At the LDA level, PdCd2 intermetallic (#164) shows a Debye characteristic temperature from elastic data of 181.1 K. At the HSE06 level, Cu4Ag4Ge (copper silver germanide) (#139) shows a volume of 15.2 Å³/atom. At the PBEsol level, Hf3SnO8 (hafnium tin oxide) (#121) (+3.6% biaxial strain in the (001) plane) (remark: without LO-TO splitting) shows a highest Γ-point phonon frequency of 646 cm^-1. At the HSE06 level, ordered Ga0.25Sc0.25In0.5N (#8) (-2% biaxial strain in the (100) plane) shows a computed band gap of 2.38 eV. At the PET-OMAD-S (machine-learned potential) level, NaGaGeS4 (#82) shows a volume of 23.9 Å³/atom. At the PET-OMat-S (machine-learned potential) level, La5Al (Cmmm) shows a lowest q = 0 optical phonon frequency ν_opt (minus sign if imaginary) of 42.17 cm^-1. At the PBEsol level, magnesium germanium nitride (MgGeN2) (#122) (-1.2% biaxial strain in the (110) plane) shows a volume of 11.6 Å³/atom. According to HISS, AgCuGa2SeSTe2 (#1) has a bulk modulus B0 of 56 GPa.